| compound | space group | case | theory | remark | result |
|---|---|---|---|---|---|
| Heusler LiAg2Sn | Fm-3m | - | r2SCAN | - | shear modulus 20 GPa; E 55 GPa |
| La4Ga6O15 | Ima2 | (211) surface | r2SCAN | perhaps lowered by a distortion | surface energy σ 1.29 J m-2 |